Simulation summary

## baddeleyite-type hafnia, Mg<sub>Hf</sub>-N<sub>O</sub> associate, charge +2, at a 3-fold site of O, C1 symmetry, local vibrational mode: the highest of 2, mainly a stretch of O-N
r2SCAN results
remark: its lab check passed, but had no case like this
harmonic wavenumber: 1178 cm-1
harmonic wavenumber (¹⁵N in place of ¹⁴N at the defect's N): 1157 cm-1
harmonic wavenumber (¹⁸O in place of ¹⁶O at an O 1.32 Å from the defect's N): 1153 cm-1

## TiO<sub>2</sub>:Al (rutile, 2 Al_Ti + 1 V_O in 16 f.u.), min-energy config. found, (101) film, -1% biaxial strain, SG P1, ideal rutile axes, monodomain, 0 K, const. strain
LDA results
remark: the same calculation in r2SCAN+rVV10 missed its lab check; the rutile cell can't hold a distortion that may lower it; for one orientation of the dopants; the cell is polar, so this may be a frozen ferroelectric's response; undoped rutile TiO2 comes out much too soft
permittivity between fields of ±1 MV/cm (normal to the film): 163
polarization induced by 1 MV/cm (normal to the film, in the stiffer sense): 13.96 μC/cm²
energy density stored at 1 MV/cm (normal to the film, in the stiffer sense): 5.98 J/cm³

## gas-phase reaction GaH2(OSiMe3) → GaH + SiMe3(OH)
ωB97M-V//PBE0-D3(BJ) results
remark: not checked against measurements
reaction enthalpy at 298 K: 134.2 kJ/mol
Gibbs energy of reaction at 298 K and 1 bar: 93 kJ/mol
Gibbs energy of reaction at 500 K and 1 bar: 63 kJ/mol
Gibbs energy of reaction at 700 K and 1 bar: 33 kJ/mol

## HCl adsorbate on the clean (110) surface of copper, coverage 0.93 per nm², reacted: split into Cl (on Cu) and H (on Cu), 1 Cl-H bond opened
r²SCAN+rVV10 results
remark: this method missed its lab check; other products may be lower
reactive adsorption energy from the gas (negative if exothermic): -1.94 eV